## Zr4Ti5N10 (space group P-1)
r²SCAN results
theoretical density: 5.89 g/cm³
E_compound − E_competing phases: 33 meV atom⁻¹
cohesive energy Ec: 6.81 eV per atom
total DOS at the Fermi energy: 0.27 per eV per atom

## Hf2Ta2PdSe (space group P4/nmm)
rev-vdW-DF2 results
theoretical density: 13.19 g/cm³
E_compound − E_competing phases: 124 meV atom⁻¹
total DOS at the Fermi energy: 0.66 per eV per atom

## elpasolite CrNaK₂F₆
r2SCAN+U results
theoretical density: 3.17 g/cm³
E_compound − E_competing phases: -43 meV atom⁻¹

## Sn₅TiO₁₂ (space group P2/c, No. 13)
r2SCAN+rVV10 results
theoretical density: 6.68 g/cm³
E_compound − E_competing phases: 21 meV atom⁻¹
cohesive energy Ec: 5.30 eV per atom

## Cs2Rb2BaSrTh2O8 (space group C2/m)
r²SCAN results
theoretical density: 6.26 g/cm³
E_compound − E_competing phases: -2 meV atom⁻¹
cohesive energy Ec: 5.35 eV per atom

## MnNi₃O₆ (space group R3, No. 146)
r2SCAN+U results
theoretical density: 5.85 g/cm³

## hexagonal ditungsten trinitride
r²SCAN results
theoretical density: 11.80 g/cm³
E_compound − E_competing phases: 376 meV atom⁻¹
cohesive energy Ec: 6.25 eV per atom
total DOS at the Fermi energy: 0.37 per eV per atom

## Lu₄Sr₃O₉ (space group R3, No. 146)
r²SCAN results
theoretical density: 7.49 g/cm³
E_compound − E_competing phases: 67 meV atom⁻¹
cohesive energy Ec: 6.50 eV per atom

## Bi₄Nb₅ (space group I4/m, No. 87)
r²SCAN results
theoretical density: 10.46 g/cm³
cohesive energy Ec: 4.63 eV per atom
total DOS at the Fermi energy: 0.49 per eV per atom

## NiSr₄O₆ (space group R3̄c, No. 167)
r²SCAN results
theoretical density: 5.36 g/cm³
E_compound − E_competing phases: 18 meV atom⁻¹
cohesive energy Ec: 5.12 eV per atom

## Ni3TeO6-type ScMn₂SbO₆
r2SCAN+U results
theoretical density: 5.32 g/cm³

## AlSbO₃ (space group R3̄, No. 148)
r2SCAN+rVV10 results
theoretical density: 4.70 g/cm³
E_compound − E_competing phases: 1 meV atom⁻¹
cohesive energy Ec: 5.43 eV per atom

## MoAs₂Te₂ (space group P3, No. 143)
optB86b-vdW results
theoretical density: 6.17 g/cm³
E_compound − E_competing phases: 42 meV atom⁻¹

## SrTb3Sc2Mg2Ge4H3 (space group P4/nmm)
r²SCAN results
theoretical density: 5.82 g/cm³
E_compound − E_competing phases: 93 meV atom⁻¹
total DOS at the Fermi energy: 0.19 per eV per atom

## SnZn₂SiAs₄ (space group I4̄, No. 82)
r2SCAN+rVV10 results
theoretical density: 5.20 g/cm³
E_compound − E_competing phases: 7 meV atom⁻¹
cohesive energy Ec: 3.24 eV per atom

## CaSrTe₂ (space group R3̄m, No. 166)
r2SCAN+rVV10 results
theoretical density: 4.62 g/cm³
E_compound − E_competing phases: 6 meV atom⁻¹
cohesive energy Ec: 4.27 eV per atom

## orthorhombic CoSe2 (space group Pnnm)
r2SCAN+rVV10 results
theoretical density: 6.99 g/cm³
E_compound − E_competing phases: -46 meV atom⁻¹
cohesive energy Ec: 3.83 eV per atom
total DOS at the Fermi energy: 0.29 per eV per atom
experimental value: density = 7.23 g/cm³ (hastite (marcasite type))

## α-magnesium pyrovanadate
r²SCAN results
theoretical density: 3.39 g/cm³
E_compound − E_competing phases: -10 meV atom⁻¹
cohesive energy Ec: 5.75 eV per atom
experimental value: Mg2V2O7 (triclinic, P-1): density = 3.1 g/cm³ (observed density)

## AlMgLiO₃ (space group P3₁12, No. 151)
r²SCAN results
theoretical density: 3.55 g/cm³
E_compound − E_competing phases: 53 meV atom⁻¹
cohesive energy Ec: 5.48 eV per atom

## OsLu₂ (space group I4/mmm, No. 139)
r²SCAN results
theoretical density: 12.94 g/cm³
E_compound − E_competing phases: -6 meV atom⁻¹
cohesive energy Ec: 5.94 eV per atom
total DOS at the Fermi energy: 0.38 per eV per atom

## Co₄₇FeSi₂₃B (space group P1, No. 1)
r²SCAN results
theoretical density: 7.72 g/cm³
E_compound − E_competing phases: 28 meV atom⁻¹
cohesive energy Ec: 5.03 eV per atom
total DOS at the Fermi energy: 0.46 per eV per atom

## Ti₄Sb₇Se₁₇ (space group P1̄, No. 2)
r2SCAN+D4 results
theoretical density: 5.33 g/cm³
E_compound − E_competing phases: 50 meV atom⁻¹
total DOS at the Fermi energy: 0.21 per eV per atom

## arsenic(V) oxide (space group P2₁2₁2₁, No. 19)
r2SCAN+rVV10 results
theoretical density: 4.52 g/cm³
E_compound − E_competing phases: -155 meV atom⁻¹
cohesive energy Ec: 4.17 eV per atom
experimental value: cohesive energy = 4.32 eV per atom; As2O5 (phase not stated): density = 4.32 g/cm³ (described as amorphous powder)

## Rh₃Ga₅GeO₁₄ (space group R3, No. 146)
r²SCAN results
theoretical density: 6.40 g/cm³
E_compound − E_competing phases: 67 meV atom⁻¹
cohesive energy Ec: 4.83 eV per atom

## Y₂LaO₄ (space group Cmcm, No. 63)
r²SCAN results
theoretical density: 6.10 g/cm³
E_compound − E_competing phases: 92 meV atom⁻¹
cohesive energy Ec: 6.91 eV per atom
total DOS at the Fermi energy: 0.15 per eV per atom

## Nb₂SnPbS₄ (space group P3m1, No. 156)
r²SCAN results
theoretical density: 6.10 g/cm³
E_compound − E_competing phases: 62 meV atom⁻¹
cohesive energy Ec: 4.82 eV per atom
total DOS at the Fermi energy: 0.50 per eV per atom

## Ga₂GeS₂ (space group P3̄m1, No. 164)
r2SCAN+D4 results
theoretical density: 4.18 g/cm³
E_compound − E_competing phases: 42 meV atom⁻¹

## IrVO4 (space group Cmcm)
r2SCAN+U results
theoretical density: 6.88 g/cm³
E_compound − E_competing phases: 68 meV atom⁻¹

## LiSbO3 (space group R3c)
r²SCAN results
theoretical density: 5.74 g/cm³
cohesive energy Ec: 4.36 eV per atom

## Ni₂SiP (space group Pnma, No. 62)
r²SCAN results
theoretical density: 5.93 g/cm³
E_compound − E_competing phases: 70 meV atom⁻¹
cohesive energy Ec: 4.74 eV per atom
total DOS at the Fermi energy: 0.50 per eV per atom

## VTaO₄ (space group Cmmm, No. 65)
r²SCAN results
theoretical density: 7.39 g/cm³
E_compound − E_competing phases: 41 meV atom⁻¹
cohesive energy Ec: 6.90 eV per atom

## CsRu(CN)3 (space group Fm-3m), no spin
r²SCAN results
theoretical density: 3.69 g/cm³
cohesive energy Ec: 5.77 eV per atom